DFT results

Formula; Symmetry; Case; Method; Remark; Binding energy of the complex (positive if association is favoured) [eV]
Cu; Fm-3m, No. 225; F_Cu-H_i pair, pair at 4.36 Å in a cell of 108 lattice sites, no bridging host atoms, 6 Cu in the first shell of H; RPBE on rescaled r2SCAN geometries; not checked against measurements; -0.011